DFT results

Within r²SCAN, a (100)-oriented film of PdPtBa2 (thickness ≈ 11 Å, indices referred to the ordered cell) is found to have a work function φ of 2.55 eV.
The (010) face of Cu3Co3Ta2 [Cm, monoclinic] (5.4 Å slab) was studied in HSE06, where its electronic density of states near the Fermi level (within about 0.2 eV) equals 0.525 states/eV per atom.
Within GGA-PBEsol, a neutral C-on-N antisite (next to 2 Hf and 4 Nb) in Nb3HfC2N2 [Cm, monoclinic] (32 atoms per supercell) is found to have an electronic density of states near the Fermi level (within about 0.4 eV) of 0.358 states/eV per atom.
An ultrathin sheet of SnAsTe3 [R3m, rhombohedral] (1 layer thick) was studied in rVV10, where its electronic density of states near the Fermi level (within about 0.2 eV) equals 0.579 states/eV per atom.
Within r²SCAN, Sn2In6Mg [P-3m1, trigonal] (remark: doubtful) is found to have an electronic density of states near the Fermi level (within about 0.2 eV) of 0.377 states/eV per atom.
Within BLYP, Pd2MgSr [R-3m, rhombohedral] (remark: doubtful: it includes the strain energy of another functional's geometry) is found to have a heat of formation of -0.76 eV per atom.
Within LDA, Ni3Pt [R-3m, rhombohedral] (remark: doubtful: it includes the strain energy of another functional's geometry) is found to have a heat of formation of 0.07 eV per atom.
Within r²SCAN, Si substituting for Ge (next to 4 Ge and 4 Hf) in HfAgGe2 [P4/nmm] (1 in 16) is found to have an electronic density of states near the Fermi level (within about 0.4 eV) of 0.378 states/eV per atom.